Simulation summary

Formula	Space group	Case	Functional	Remark	Result
Ga<sub>4</sub>GeSe<sub>3</sub>	P2/c, no. 13	-	PBEsol	-	DOS within ~0.4 eV of E<sub>F</sub> 0.274 states/eV per atom
infinite-layer nickelate GdNiO<sub>2</sub>	-	at 4 GPa	HSE06	-	net spin moment 1.99 μB/atom
ordered Zr<sub>0.75</sub>Ti<sub>0.25</sub>O<sub>2</sub>	P-43m, no. 215	(001)-plane biaxial strain: +1.2%	HSE06	-	theoretical electronic band gap 5.13 eV
CuMoO<sub>4</sub>	Cmcm, no. 63	+2.4% [100] uniaxial strain	HSE06	-	cell length a 5.767 Å; unit cell dimension b 9.290 Å; c lattice constant 5.914 Å; mass density 4.685 g cm⁻³; average nearest-neighbor distance ⟨d<sub>NN</sub>⟩ 1.799 Å; shortest O–X distance (X in the first shell) 1.695 Å
PtNi3S6	R3	-	r2SCAN+rVV10	-	DOS within ~0.2 eV of E<sub>F</sub> 0.557 states/eV per atom
L21 MnPd<sub>2</sub>In	-	(001)-plane biaxial strain: +2%	PBEsol	-	mass density 10.08 g cm⁻³; average nearest-neighbor distance ⟨d<sub>NN</sub>⟩ 2.737 Å; shortest In–X distance (X in the first shell) 2.737 Å; maximum first-shell In–neighbour separation r<sub>max</sub> 2.737 Å; (001) out-of-plane strain -3.468 %
PbGe<sub>3</sub>SSe<sub>3</sub>	Cm, no. 8	-0.75% [010] uniaxial strain	MACE-MPA-0 (machine-learned potential)	-	energy relative to the unstrained structure 0.163 meV/atom; uniaxial stress σ (positive in tension) -0.280 GPa
NiZrO3	R-3	-	PBEsol	-	ΔH<sub>f</sub> -2.22 eV/atom
Ca4SbS2Cl	I4/mmm	on the lattice of Ca4AsS2Cl	PET-OMAD-S (machine-learned potential)	-	bulk modulus B 63 GPa
Hf<sub>2</sub>TiO	Cc, no. 9	-	PBEsol	-	lowest q = 0 optical phonon frequency ν<sub>opt</sub> (minus sign if imaginary) 78.47 cm^-1
C<sub>12</sub>H<sub>4</sub>F<sub>4</sub>Br<sub>2</sub>O<sub>2</sub>	P-1, no. 2	-	PET-MAD-S 1.6+D3(BJ) (machine-learned potential)	-	lowest q = 0 optical phonon frequency ν<sub>opt</sub> (minus sign if imaginary) 37.24 cm^-1
stannite Cu2CdSnSe4	I-42m	-1% uniaxial strain along [100]	vdW-DF	-	energy relative to the unstrained structure 0.215 meV/atom; uniaxial stress σ (positive in tension) -0.249 GPa
PbSiGe<sub>6</sub>	I-4, no. 82	-	r2SCAN	-	cell volume per atom 24.3 Å³ per atom
LaAlPAs	Cm	-	HSE06	-	threshold energy for strong absorption (10 per micrometer) 1.991 eV; reflectance at 589 nm 36.63 %; RI at 589 nm 3.947; extinction coefficient κ (λ = 589 nm) 0.665; RI at 193 nm 1.563; extinction coefficient κ (λ = 193 nm) 2.191
VHfS<sub>2</sub>Se<sub>2</sub>	P-3m1, no. 164	-	PBEsol	doubtful: it includes the strain energy of another functional's geometry	ΔH<sub>f</sub> -1.12 eV/atom
NiTe<sub>5</sub>	Cmmm, no. 65	-	r2SCAN	doubtful	DOS within ~0.2 eV of E<sub>F</sub> 0.483 states/eV per atom
In<sub>3</sub>AlP<sub>2</sub>Sb<sub>2</sub>	P3m1, no. 156	(10-10)-plane biaxial strain: -0.5%	PBEsol	-	energy relative to the unstrained structure 0.397 meV/atom; average in-plane normal stress (+ tensile, − compressive) -0.478 GPa
Al<sub>2</sub>Mo<sub>5</sub>	C2/m, no. 12	-	RPA@r2SCAN	-	ΔH<sub>f</sub> -0.10 eV/atom
Ti<sub>3</sub>Mo<sub>5</sub>	P4/mmm, no. 123	-	PBEsol	-	lowest q = 0 optical phonon frequency ν<sub>opt</sub> (minus sign if imaginary) 56.90 cm^-1
Fe<sub>2</sub>PtAu<sub>3</sub>Ir<sub>2</sub>	Pmmm, no. 47	(010)-plane biaxial strain: +0.8%	r2SCAN	-	DOS within ~0.2 eV of E<sub>F</sub> 0.685 states/eV per atom; electron spin polarization in an energy window around E<sub>F</sub> -48.50 %; maximum local spin moment 3.441 Bohr magnetons
Sc3UCo6Ge2	P3m1	+3% biaxial strain in the (0001) plane	r2SCAN+SOC	-	DOS within ~0.4 eV of E<sub>F</sub> 0.925 states/eV per atom; energy relative to the unstrained structure 20.73 meV/atom; average in-plane normal stress (+ tensile, − compressive) 7.466 GPa
TaNbC2	P-6m2	at 10 GPa	PBEsol	-	cell volume per atom 10.7 Å³ per atom
1T-TaTe<sub>2</sub>	P-3m1, no. 164	-	LDA	-	DOS within ~0.2 eV of E<sub>F</sub> 0.584 states/eV per atom; ⟨v<sub>F</sub>⟩ 5.361 10⁵ m/s
Pt<sub>5</sub>Cu	Amm2, no. 38	-	HLE17	-	DOS within ~0.2 eV of E<sub>F</sub> 1.445 states/eV per atom